{"formula": "Ca0.5Ba0.5HfO3/BaTi0.25Zr0.75O3 heterojunction, (001) orientation, at the in-plane lattice constant of BaTi0.25Zr0.75O3", "xc": "a dielectric-dependent hybrid+SOC", "band offset VBM(first layer) − VBM(second layer) [eV]": -0.334, "theoretical bandgap of the first layer [eV]": 6.073, "theoretical bandgap of the second layer [eV]": 4.255}
{"formula": "tetragonal Pd4S(001) on rhombohedral Ga2O3(01-12)", "xc": "r²SCAN+rVV10", "closest atomic contact across the interface [Å]": 2.13, "interfacial dipole [eV]": -0.39}
{"formula": "orthorhombic Sb2S3(100) on orthorhombic PdSe2(001)", "xc": "r²SCAN+rVV10", "work of separation [J/m²]": 0.28, "closest atomic contact across the interface [Å]": 3.26, "interfacial dipole [eV]": -0.02}
{"formula": "face-centered cubic Pt(100) on tetragonal BaTiO3(100)", "xc": "r²SCAN+rVV10", "remark": "this method failed a lab check: work of separation", "work of separation [J/m²]": 2.09}